Simulation summary

Crystal  Symmetry  Case  Functional  εzz (z normal to the (0001) plane) [%]
beta-sodium disulfide  P6₃/mmc  under biaxial strain of +1% in the (0001) plane  DFT (PBEsol)  -0.448
Sn3Ge3N8  P-6  +1% biaxial strain in the (0001) plane  DFT (PBE)  -0.320
intermetallic Mn₃Sn  P6₃/mmc  under biaxial strain of -1% in the (0001) plane  DFT (PBEsol)  0.560
InSbSe2Te  R3m  +2% biaxial strain in the (0001) plane  PBE+D3(BJ)  -2.496
Al₂SSe  P6̄m2  under biaxial strain of -1.2% in the (0001) plane  PBE+D3(BJ)  0.605
gamma-gallium selenide  R3m  under biaxial strain of +1% in the (0001) plane  PBE+D3(BJ)  -0.671
TaWMoS6  P3m1  +0.75% biaxial strain in the (0001) plane  r²SCAN+D3(BJ)  -0.316
theta-TaN  P-6m2  +1.2% biaxial strain in the (0001) plane  DFT (PBEsol)  -0.430
hcp yttrium  P6₃/mmc  under biaxial strain of -1.2% in the (0001) plane  DFT (PBEsol)  0.715
HgS (mercury sulfide)  P6₃mc  under biaxial strain of +2.25% in the (0001) plane  DFT (PBEsol)  -2.020
akimotoite (magnesium metasilicate)  R3̄  under biaxial strain of +3% in the (0001) plane  r2SCAN meta-GGA  -1.239
gallium aluminum nitride (Ga₃Al₂N₅)  R3m  under biaxial strain of +1.5% in the (0001) plane  r2SCAN meta-GGA  -0.591
PbSb2O6-type SrSb2O6  P-31m  +3% biaxial strain in the (0001) plane  DFT (PBE)  -2.698
C₂HfSiV₂  P3m1  under biaxial strain of -2.4% in the (0001) plane  DFT (PBE)  2.411
intermetallic Au₂CuSn₃  P6₃/mmc  under biaxial strain of -1.5% in the (0001) plane  r2SCAN meta-GGA  1.133
4H-zinc sulfide  -  under biaxial strain of -0.75% in the (0001) plane  DFT (PBEsol)  0.486